Calculated properties

Compound	Space group	Theory	Result
Sr$_3$MoO$_6$	R$\bar{3}$	DFT (r2SCAN)	shear elastic modulus 38 GPa; Young's modulus 101 GPa
AgCd$_2$AlSe$_4$	I$\bar{4}$2m	DFT (r2SCAN)	enthalpy of formation -0.8 eV per atom